DFT results

compound; system; method; remark; result
amorphous InGaZnO4 of low density (4.75 g/cm³); "O atom (bonded to 1 In, 1 Ga and 1 Zn; 3.05 Å from the defect) at interstitial H (charge -1; as H on metal; nearest metals Zn at 1.6 Å, In at 2.5 Å, Zn at 2.7 Å, Zn at 3.0 Å and In at 3.1 Å)"; r2SCAN; "not checked against measurements; a learned potential made the glass; usually not the lowest form at this charge; includes a lasting rearrangement of the glass; without the cell's charged background, about 0.2 eV higher per unit of positive charge; with the core hole its sign may differ"; "ΔEB(O 1s, initial state) with respect to the pristine-film O average -0.18 eV; O 1s binding energy shift in the initial-state approximation, relative to the same atom without the defect -0.09 eV"
bare Au(111); ordered monolayer of the thiol C12H26S (R-SH → RS* + ½ H2, R = dodecyl), 4.58 molecules per nm², 1 per cell; optB88-vdW on rev-vdW-DF2 geometries; "not checked against measurements; noisy by about 0.05 eV; without the herringbone reconstruction"; work function of the bare surface 5.46 eV
gas-phase reaction GaH2(NHMe) → GaH3 + HN=CH2; -; r²SCAN-D4//PBE0-D3(BJ); not checked against measurements; heat of reaction at 298 K (ΔH, negative if exothermic) 168.2 kJ mol⁻¹
Si-rich a-SiN:H with 13 at.% H (Si₅₂N₅₆H₁₆ model); one H2O molecule; rev-vdW-DF2 on r²SCAN+rVV10 geometries; "not checked against measurements; the glass is a bond-switching model; for the intact gas, which may also react with the glass"; energy of solution at the energetically preferred site (w.r.t. the free gas, negative means bound, median of 5 model cells) -0.54 eV
a-In–Ga–Zn–O with cation ratio In:Ga:Zn = 2:1:1; "Zn atom (bonded to 4 O; 3.66 Å from the defect) at an O vacancy holding one H (charge +1; as H on metal; the missing O was bonded to 3 In and 1 Zn; nearest metals Zn at 1.9 Å, In at 2.1 Å, In at 2.5 Å, In at 2.6 Å and Zn at 3.5 Å)"; HSE06 on r²SCAN geometries; "such values missed their lab check; a learned potential made the glass"; electric quadrupole interaction constant C_Q(⁶⁷Zn) -9.4 MHz
unsupported 6-cation-layer slab model of the rutile (P42/mnm) TiO₂ (101) surface; 2×1 slab, coverage of 1 NH₃ per 50 Å² on each face; PBEsol on r²SCAN+rVV10 geometries; not checked against measurements; "E_surf (mean of both faces, relative to the crystal and free NH3 at 0 K) 0.69 J/m^2; ΔE_ads per NH₃ vs. the bare slab (exothermic if negative) -1.361 eV"
gas-phase complex formed between TiF₄ and (CH₃)₂NNH₂ before protolysis releases HF and leaves Ti(CH₃N(CH₃)NH)F₃; spin singlet; ωB97X-D3(BJ); -; "d(H–F) for the bond formed by the reaction 2.19 angstrom; H-F Mayer bond order (bond formed by the reaction) 0.02"
wurtzite-type ZnO with sodium substituted on 25% and gallium on 25% of the cation sites; fully relaxed, single Zn₂₄Na₁₂Ga₁₂O₄₈ SQS; r2SCAN; "not checked against measurements; the gap is narrow, which makes responses unsure"; stiffened longitudinal acoustic velocity along c 5.94 km s⁻¹